First-principles data

Within r²SCAN, Co$_4$Rh (I4/m) is found to have an elastic tensor component C$_{11}$ of 317 GPa, an elastic tensor component C$_{12}$ of 135 GPa, an elastic tensor component C$_{13}$ of 179 GPa, an elastic tensor component C$_{33}$ of 275 GPa, an elastic tensor component C$_{44}$ of 148 GPa and an elastic tensor component C$_{66}$ of 104 GPa. Within r2SCAN+rVV10, C15H23NO5 (P1) is found to have an elastic tensor component C$_{45}$ of -1.5 GPa, an elastic tensor component C$_{46}$ of 0.2 GPa and an elastic tensor component C$_{56}$ of 0.4 GPa. Within r²SCAN, Au2InSn (Pmmn) is found to have an elastic tensor component C$_{44}$ of 36.5 GPa, an elastic tensor component C$_{55}$ of 10.2 GPa and an elastic tensor component C$_{66}$ of 38.4 GPa. SrFe2Al9 (P6/mmm) was studied in r²SCAN, where its elastic tensor component C$_{11}$ equals 140 GPa, its elastic tensor component C$_{12}$ equals 63.0 GPa, its elastic tensor component C$_{13}$ equals 49.2 GPa, its elastic tensor component C$_{33}$ equals 130 GPa and its elastic tensor component C$_{44}$ equals 74.9 GPa. Ti (Ibam) was studied in r²SCAN, where its elastic tensor component C$_{44}$ equals 51.7 GPa, its elastic tensor component C$_{55}$ equals 62.4 GPa and its elastic tensor component C$_{66}$ equals 42.8 GPa. Y2Co3Ga (P63/mmc) was studied in r²SCAN, where its elastic tensor component C$_{11}$ equals 194 GPa, its elastic tensor component C$_{12}$ equals 75.5 GPa, its elastic tensor component C$_{13}$ equals 58.4 GPa, its elastic tensor component C$_{33}$ equals 150 GPa and its elastic tensor component C$_{44}$ equals 31.1 GPa. Sr$_2$Mg$_3$Al (R$\bar{3}$m) was studied in r²SCAN, where its elastic tensor component C$_{11}$ equals 62.1 GPa, its elastic tensor component C$_{12}$ equals 18.2 GPa, its elastic tensor component C$_{13}$ equals 15.1 GPa, its elastic tensor component C$_{33}$ equals 63.4 GPa, its elastic tensor component C$_{44}$ equals 21.2 GPa and its elastic tensor component C$_{14}$ equals 4.7 GPa. CeTeCl (Pnma) was studied in r2SCAN+rVV10, where its elastic tensor component C$_{44}$ equals 32.7 GPa, its elastic tensor component C$_{55}$ equals 30.0 GPa and its elastic tensor component C$_{66}$ equals 45.4 GPa. Cu$_6$TiNbSe$_8$ (P$\bar{4}$2m) was studied in r²SCAN, where its elastic tensor component C$_{11}$ equals 72.1 GPa, its elastic tensor component C$_{12}$ equals 15.4 GPa, its elastic tensor component C$_{13}$ equals 15.7 GPa, its elastic tensor component C$_{33}$ equals 72.9 GPa, its elastic tensor component C$_{44}$ equals 16.0 GPa and its elastic tensor component C$_{66}$ equals 13.2 GPa. ScZr$_4$N$_4$ (I4/m) was studied in r²SCAN, where its elastic tensor component C$_{11}$ equals 360 GPa, its elastic tensor component C$_{12}$ equals 122 GPa, its elastic tensor component C$_{13}$ equals 110 GPa, its elastic tensor component C$_{33}$ equals 437 GPa, its elastic tensor component C$_{44}$ equals 120 GPa and its elastic tensor component C$_{66}$ equals 133 GPa. Zr$_2$CuAg (P4mm) was studied in r²SCAN, where its elastic tensor component C$_{11}$ equals 166 GPa, its elastic tensor component C$_{12}$ equals 84.6 GPa, its elastic tensor component C$_{13}$ equals 101 GPa, its elastic tensor component C$_{33}$ equals 162 GPa, its elastic tensor component C$_{44}$ equals 65.7 GPa and its elastic tensor component C$_{66}$ equals 62.1 GPa. Within r²SCAN, SrAu2F8 (I-4) is found to have an elastic tensor component C$_{11}$ of 43.2 GPa, an elastic tensor component C$_{12}$ of 24.5 GPa, an elastic tensor component C$_{13}$ of 21.4 GPa, an elastic tensor component C$_{33}$ of 32.3 GPa, an elastic tensor component C$_{44}$ of 8.6 GPa and an elastic tensor component C$_{66}$ of 14.8 GPa. Within r2SCAN+rVV10, C$_{12}$H$_{16}$Cl$_2$N$_2$Si (P$\bar{1}$) is found to have an elastic tensor component C$_{45}$ of -1.8 GPa, an elastic tensor component C$_{46}$ of -2.4 GPa and an elastic tensor component C$_{56}$ of 2.5 GPa. Cu$_4$CoGe$_2$S$_7$ (C2) was studied in r²SCAN, where its elastic tensor component C$_{44}$ equals 53.1 GPa, its elastic tensor component C$_{55}$ equals 33.6 GPa, its elastic tensor component C$_{66}$ equals 53.2 GPa, its elastic tensor component C$_{15}$ equals -13.7 GPa, its elastic tensor component C$_{25}$ equals -1.4 GPa and its elastic tensor component C$_{35}$ equals 12.0 GPa. Within r2SCAN+rVV10, C$_{12}$H$_{22}$CaO$_{14}$ (C2) is found to have an elastic tensor component C$_{46}$ of 0.0 GPa. Within r2SCAN+rVV10, RhGe2Te2Se2 (C2/m) is found to have an elastic tensor component C$_{11}$ of 131 GPa, an elastic tensor component C$_{12}$ of 29.3 GPa, an elastic tensor component C$_{13}$ of 29.7 GPa, an elastic tensor component C$_{22}$ of 112 GPa, an elastic tensor component C$_{23}$ of 32.3 GPa and an elastic tensor component C$_{33}$ of 44.3 GPa. Within r2SCAN+U, La$_2$MgVO$_6$ (P2$_1$/c) is found to have an elastic tensor component C$_{11}$ of 306 GPa, an elastic tensor component C$_{12}$ of 105 GPa, an elastic tensor component C$_{13}$ of 113 GPa, an elastic tensor component C$_{22}$ of 229 GPa, an elastic tensor component C$_{23}$ of 86.5 GPa and an elastic tensor component C$_{33}$ of 280 GPa. NiCu8 (I4/mmm) was studied in r²SCAN, where its elastic tensor component C$_{11}$ equals 274 GPa, its elastic tensor component C$_{12}$ equals 87.9 GPa, its elastic tensor component C$_{13}$ equals 151 GPa, its elastic tensor component C$_{33}$ equals 212 GPa, its elastic tensor component C$_{44}$ equals 103 GPa and its elastic tensor component C$_{66}$ equals 32.9 GPa. Within r²SCAN, Ti$_3$Ni$_7$As$_4$ (C2/m) is found to have an elastic tensor component C$_{46}$ of 1.5 GPa. Ti3Fe4Al (P4/mmm) was studied in r²SCAN, where its elastic tensor component C$_{11}$ equals 405 GPa, its elastic tensor component C$_{12}$ equals 105 GPa, its elastic tensor component C$_{13}$ equals 104 GPa, its elastic tensor component C$_{33}$ equals 401 GPa, its elastic tensor component C$_{44}$ equals 89.1 GPa and its elastic tensor component C$_{66}$ equals 106 GPa. Within r2SCAN+rVV10, Cs$_2$AuH (Cmcm) is found to have an elastic tensor component C$_{11}$ of 16.9 GPa, an elastic tensor component C$_{12}$ of 8.0 GPa, an elastic tensor component C$_{13}$ of 9.8 GPa, an elastic tensor component C$_{22}$ of 27.0 GPa, an elastic tensor component C$_{23}$ of 7.4 GPa and an elastic tensor component C$_{33}$ of 21.2 GPa. Y$_5$BiTe$_5$ (C2/m) was studied in r2SCAN+rVV10, where its elastic tensor component C$_{44}$ equals 20.4 GPa, its elastic tensor component C$_{55}$ equals 44.9 GPa, its elastic tensor component C$_{66}$ equals 20.8 GPa, its elastic tensor component C$_{15}$ equals -16.6 GPa, its elastic tensor component C$_{25}$ equals 0.8 GPa and its elastic tensor component C$_{35}$ equals 17.6 GPa. Within r²SCAN, Ti$_3$IrSe$_6$ (R$\bar{3}$) is found to have an elastic tensor component C$_{15}$ of -4.1 GPa. Ta$_2$PtS$_6$ (C2/m) was studied in r2SCAN+rVV10, where its elastic tensor component C$_{11}$ equals 43.3 GPa, its elastic tensor component C$_{12}$ equals 12.4 GPa, its elastic tensor component C$_{13}$ equals 20.4 GPa, its elastic tensor component C$_{22}$ equals 207 GPa, its elastic tensor component C$_{23}$ equals 34.4 GPa and its elastic tensor component C$_{33}$ equals 196 GPa. Y3Mg2Ni2 (Cmmm) was studied in r²SCAN, where its elastic tensor component C$_{44}$ equals 36.9 GPa, its elastic tensor component C$_{55}$ equals 43.6 GPa and its elastic tensor component C$_{66}$ equals 44.7 GPa. Within r2SCAN+rVV10, RbCl$_3$ (Pnma) is found to have an elastic tensor component C$_{11}$ of 23.4 GPa, an elastic tensor component C$_{12}$ of 7.7 GPa, an elastic tensor component C$_{13}$ of 18.0 GPa, an elastic tensor component C$_{22}$ of 26.5 GPa, an elastic tensor component C$_{23}$ of 7.4 GPa and an elastic tensor component C$_{33}$ of 24.4 GPa. BaPt$_4$CuSn$_2$ (R$\bar{3}$m) was studied in r²SCAN, where its elastic tensor component C$_{11}$ equals 167 GPa, its elastic tensor component C$_{12}$ equals 126 GPa, its elastic tensor component C$_{13}$ equals 57.7 GPa, its elastic tensor component C$_{33}$ equals 114 GPa, its elastic tensor component C$_{44}$ equals 28.6 GPa and its elastic tensor component C$_{14}$ equals -12.3 GPa. C3H9AlCl2OSi (P21/c) was studied in r2SCAN+rVV10, where its elastic tensor component C$_{44}$ equals 5.1 GPa, its elastic tensor component C$_{55}$ equals 3.1 GPa, its elastic tensor component C$_{66}$ equals 4.4 GPa, its elastic tensor component C$_{15}$ equals 1.0 GPa, its elastic tensor component C$_{25}$ equals -0.5 GPa and its elastic tensor component C$_{35}$ equals -1.3 GPa. Ba$_6$Ag$_2$O (P2$_1$/c) was studied in r²SCAN, where its elastic tensor component C$_{44}$ equals 11.2 GPa, its elastic tensor component C$_{55}$ equals 5.4 GPa, its elastic tensor component C$_{66}$ equals 8.1 GPa, its elastic tensor component C$_{15}$ equals -1.5 GPa, its elastic tensor component C$_{25}$ equals -1.7 GPa and its elastic tensor component C$_{35}$ equals 0.5 GPa. CaAsP (Cc) was studied in r²SCAN, where its elastic tensor component C$_{44}$ equals 36.8 GPa, its elastic tensor component C$_{55}$ equals 34.5 GPa, its elastic tensor component C$_{66}$ equals 35.6 GPa, its elastic tensor component C$_{15}$ equals 0.6 GPa, its elastic tensor component C$_{25}$ equals -7.8 GPa and its elastic tensor component C$_{35}$ equals -11.6 GPa. Within r²SCAN, Sc3Ru4Si (P4/mmm) is found to have an elastic tensor component C$_{11}$ of 321 GPa, an elastic tensor component C$_{12}$ of 94.1 GPa, an elastic tensor component C$_{13}$ of 106 GPa, an elastic tensor component C$_{33}$ of 302 GPa, an elastic tensor component C$_{44}$ of 39.9 GPa and an elastic tensor component C$_{66}$ of 65.8 GPa. ZnIn2Se2S2 (P1) was studied in r2SCAN+rVV10, where its elastic tensor component C$_{45}$ equals 0.0 GPa, its elastic tensor component C$_{46}$ equals -0.1 GPa and its elastic tensor component C$_{56}$ equals 0.4 GPa.